{"compound": "Al3Ni2Y", "space_group": "P6/mmm, no. 191", "system": "Ga atom occupying an Al lattice site (site 1 of 2), 1 in 18", "method": "DFT-PBEsol", "substitution energy [eV]": 0.07}
{"compound": "In8Mg", "space_group": "I4/mmm, no. 139", "system": "(001) surface, 9.8 Å film", "method": "DFT-HSE06", "work function [eV]": 3.89}
{"compound": "ordered Cs1.5K0.5S", "space_group": "P-4m2, no. 115", "system": "neutral Cs monovacancy (site 1 of 3), 24-atom cell, from the pure elements", "method": "DFT-PBEsol", "formation energy [eV]": 2.44}
{"compound": "La2O3", "space_group": "R-3c, no. 167", "lab value": "La2O3 (hexagonal, P-3m1): formation enthalpy -428.7 kcal/mol (298.15 K)", "method": "DFT-PBEsol", "formation energy [eV per atom]": -3.43}
{"compound": "C2F6O6S2Zn", "space_group": "R-3, no. 148", "system": "isolated sheet, 1 layer", "method": "HSE06+D3", "computed smallest direct gap [eV]": 8.335, "hole mass (harmonic mean over directions) [m_e]": 2.069}
{"compound": "CrCu2Pt9", "space_group": "P4/mmm, no. 123", "system": "neutral Pt monovacancy (site 3 of 4), 48-atom cell", "method": "GAM", "density of states within about 0.4 eV of the Fermi level [states/eV per atom]": 1.033, "spin polarisation near the Fermi level [%]": 19.68, "net spin moment of the cell [μB]": 12.99, "largest spin moment on one atom [μB]": 2.946}
{"compound": "Al3C2NTi6", "space_group": "P6322, no. 182", "method": "rMS-RPBEl", "volume [Å³ per atom]": 13.8}
{"compound": "Ag2AlTi", "system": "(110) thin film, about 8 Å thick", "method": "DFT-HSE06", "remark": "doubtful", "density of states within about 0.2 eV of the Fermi level [states/eV per atom]": 0.389, "spin polarisation near the Fermi level [%]": 12.79}
{"compound": "Ca4Mg", "space_group": "I4/m, no. 87", "system": "(101) surface, 11.1 Å film", "method": "DFT-PBEsol", "work function [eV]": 2.74}
{"compound": "Cd4FeOSe4", "space_group": "I-4, no. 82", "system": "(100) surface, 4.5 Å film", "method": "DFT-r2SCAN", "mean distance to the nearest neighbour [Å]": 2.334, "distance between the film's outermost nuclei [Å]": 3.252, "shortest distance between two atoms [Å]": 2.183}
{"compound": "Nb3S4", "space_group": "P63/m, no. 176", "system": "Ta atom occupying a Nb lattice site, 1 in 12", "method": "DFT-HSE06", "density of states within about 0.4 eV of the Fermi level [states/eV per atom]": 0.309}
{"compound": "NScTi", "space_group": "Pnma, no. 62", "method": "r2SCAN+D3(BJ)", "volume [Å³ per atom]": 14.0}
{"compound": "CoTi2", "space_group": "I4/mcm, no. 140", "system": "neutral Ti-on-Co antisite defect, 24-atom cell", "method": "DFT-r2SCAN", "density of states within about 0.4 eV of the Fermi level [states/eV per atom]": 1.249}
{"compound": "ordered Mg0.2Cd0.8O", "space_group": "I-4, no. 82", "system": "(100) surface, 3.9 Å film", "method": "DFT-PBEsol", "surface energy [J/m²]": 1.29}
{"compound": "La2YScO6", "space_group": "P21/c", "system": "(010) surface, 8.9 Å film", "method": "TASK", "ionization energy [eV]": 5.31}
{"compound": "BeLa3LuS7", "space_group": "P63, no. 173", "system": "P atom occupying a S lattice site (site 1 of 3), 1 in 14", "method": "DFT-r2SCAN", "remark": "doubtful", "net spin moment of the cell [μB]": 0.999}
{"compound": "Yb3AuIn3Ge2", "space_group": "P-62m", "system": "(10-10) surface, 12.6 Å film", "method": "GAM", "work function [eV]": 3.18}
{"compound": "Ba4BiOP", "space_group": "I4mm, no. 107", "system": "(100) surface, 10.2 Å film", "method": "HISS+SOC", "computed band gap [eV]": 0.49}
{"compound": "MgZn3Si2O8", "space_group": "C2", "system": "neutral Zn vacancy (site 1 of 2), 28-atom cell", "method": "DFT-r2SCAN", "mean outward shift of the defect site's first shell of neighbours [Å]": 0.121, "largest shift of a host atom [Å]": 0.154}
{"compound": "Mg3N8Ta3Ti", "space_group": "R-3m, no. 166", "system": "neutral Ta monovacancy, 30-atom cell, from the pure elements", "method": "OFR2", "remark": "doubtful: it includes the strain energy of another functional's geometry", "formation energy [eV]": 8.39}
{"compound": "CaZn", "space_group": "R-3m, no. 166", "system": "(11-20) surface, 6.5 Å film", "method": "DFT-HSE06", "computed band gap [eV]": 0.00}
{"compound": "C2HfTa", "space_group": "P4/nmm, no. 129", "system": "(100) surface, 6.4 Å film", "method": "DFT-PBEsol", "work function [eV]": 3.91}
{"compound": "CaIrRuSi2", "space_group": "I-4m2, no. 119", "system": "neutral Ca monovacancy, 25-atom cell, from the pure elements", "method": "r2SCAN+SOC", "formation energy [eV]": 3.77}
{"compound": "C5HfTa3W", "space_group": "I4mm, no. 107", "method": "HSE12s", "computed band gap [eV]": 0.00}